{"formula": "Pt5Au", "sg": "P4/mmm", "xc": "SG4", "remark": "without LO-TO splitting", "highest phonon wavenumber at q = 0 (without LO–TO splitting) [1/cm]": 194}
{"formula": "SrCa4CdTe6", "sg": "C2/m", "xc": "GGA-PBEsol", "harmonic mean of the directional hole effective masses [m_0]": 0.326, "Hill shear modulus [GPa]": 22.47, "Young's modulus (Voigt–Reuss–Hill average) [GPa]": 57.01, "isotropic Poisson ratio (VRH)": 0.269, "longitudinal wave velocity of the polycrystalline aggregate [km s⁻¹]": 3.784}